{"formula": "La2SiCl2", "sg": "C2/m", "xc": "r²SCAN+rVV10", "ω_p,max [eV]": 3.36, "maximum-to-median ratio of the three principal plasma frequencies": 4.1}
{"formula": "monoclinic RaAc2Te3S3", "sg": "P21/m", "xc": "r²SCAN+rVV10", "formation energy per atom [eV/atom]": -1.90}